Q: What does harmonic transition-state theory on r2SCAN+rVV10//rev-vdW-DF2 give for loss of the cyclic CCHCHCHCHCH ligand from adsorbed Ru(cyclo-CCHCHCHCHCH) to the Ru(10-11) surface, leaving Ru* (remark: the same calculation in rev-vdW-DF2 missed its lab check on barriers; an adsorbate's ring lies on the surface, and has nearly left its metal)?
A: The log10 of the forward rate constant in s⁻¹ at 200 °C is 7.7, the log10 of the forward rate constant in s⁻¹ at 300 °C is 8.7 and the log10 of the forward rate constant in s⁻¹ at 400 °C is 9.4.

Q: What does harmonic transition-state theory on optB88-vdW//rev-vdW-DF2 give for the elementary step RhF* → Rh* + F* on Rh(111) in the presence of 11.9 preadsorbed Zn* per nm² (slab area 1.01 × 10⁻¹⁴ cm² per cell) (remark: the same calculation in rev-vdW-DF2 missed its lab check on clean surfaces' barriers)?
A: The log10 of the forward rate constant in s⁻¹ at 200 °C is 11.0, the log10 of the forward rate constant in s⁻¹ at 300 °C is 11.2 and the log10 of the forward rate constant in s⁻¹ at 400 °C is 11.4.

Task: estimate the harmonic transition-state theory on rev-vdW-DF2 result for the reaction Ir(acac)(CO)2* + O* → Ir(acac)(CO)* + CO2* on Ir(111) precovered with 7.4 O per nm² (1.61 nm² cell, acac: acetylacetonate) (remark: this method missed its lab check on clean surfaces' barriers; the barrier may be too low, as DFT didn't follow the whole path; may be too fast, as any rise to the separated fragments isn't counted).
Answer: log₁₀(k_1/s⁻¹), forward step, per site with θ = 1 for each adsorbed reactant, T = 200 °C -3.7, log₁₀(k_1/s⁻¹), forward step, per site with θ = 1 for each adsorbed reactant, T = 300 °C -0.5 and log₁₀(k_1/s⁻¹), forward step, per site with θ = 1 for each adsorbed reactant, T = 400 °C 1.8